Compound  Symmetry  System  Functional  Remark  Result  experimental value
SrCaY4O8  Amm2, orthorhombic  -  SevenNet-l3i5 (machine-learned potential)  -  formation enthalpy -3.3 eV/atom  -
Ti4MnMoNi2  P4/mmm, tetragonal  -  r2SCAN meta-GGA  -  N(E) within ~0.2 eV of EF 0.673 states/eV per atom; GH 59.37 GPa; Young's modulus (Voigt–Reuss–Hill average) 160.1 GPa; elastic tensor component C11 262.3 GPa; elastic tensor component C12 172.3 GPa; elastic tensor component C13 102.9 GPa  -
Si-V  -  unrelaxed symmetry: Cmcm  GFN1-xTB (tight binding)  -  N(E) within ~0.4 eV of EF 0.550 states/eV per atom; energy relative to the P6/mmm phase 4.65 meV/atom  -
YB6  Pm-3m, cubic  uniaxially strained by +1% along [111]  r2SCAN meta-GGA  -  a-axis lattice constant 4.093 Å; crystal density 3.724 g/cm³; average distance from each atom to its closest neighbor 1.823 Å; shortest bond length from B to its first coordination sphere 1.628 Å; longest B bond length in the first coordination shell 1.744 Å; mean lateral strain ε_lat -0.394 %  unstrained YB6 (CaB6 type, Pm-3m): a = 4.08 Å; unstrained YB6 (cubic, Pm-3m): density = 3.72 g/cm³ (theoretical density)
YPd2Ge2  P4/nmm, tetragonal  -  DFT (PBEsol)  -  elastic tensor component C33 154.9 GPa; elastic tensor component C44 43.15 GPa; ν_VRH 0.393; polycrystalline P-wave velocity 4.503 km/s; polycrystalline transverse sound velocity 1.891 km/s; θD^el 243.2 K  -
Y2Cu2In  P4/mbm  +2.4% uniaxial strain along [110], other dimensions held  SG4  -  N(E) within ~0.2 eV of EF 0.785 states/eV per atom; strain energy 3.963 meV/atom; uniaxial stress (+ tensile, − compressive) 2.747 GPa  -
CrPd9Au2  P4/mmm, tetragonal  -  mBEEF  -  magnetic moment 0.3 μB per atom  -
Zr3TiCo4Ge4  Pm  -  PBEsol+DMFT  -  calculated bandgap 0.0 eV  -
Ba2IrO4  I4/mmm  -1% biaxial strain in the (001) plane  PET-OMat-S (machine-learned potential)  -  average volume per atom 16 A^3/atom  -
ZrCrN2  P-6, hexagonal  -  rev-vdW-DF2  -  N(E) within ~0.4 eV of EF 0.486 states/eV per atom  -
Ti6C5O  C2/m, monoclinic  -  LAK  -  N(E) within ~0.4 eV of EF 0.255 states/eV per atom  -
Ta2V3W  R-3m  +2% biaxial strain in the (11-20) plane  r2SCAN meta-GGA  doubtful: the average over energy may be far from the value at the Fermi level itself, and can even change the other way  N(E) within ~0.2 eV of EF 0.493 states/eV per atom  -